Calculated properties

compound & case & functional & remark & N↑ − N↓ summed over all Hf atoms [electrons] & N↑ − N↓ summed over all O atoms [electrons] & N↑ − N↓ summed over all S atoms [electrons] \\
\hline
m-HfO2 & vacancy–sulfur complex (Va_Hf–S_O), charge -1, spin 1/2, on the O site with 3 Hf at a mean 2.08 Å, about C1 symmetry & PBEsol on HSE06 geometries & this charge is never the stable one & 0.04 & 0.40 & 0.56 \\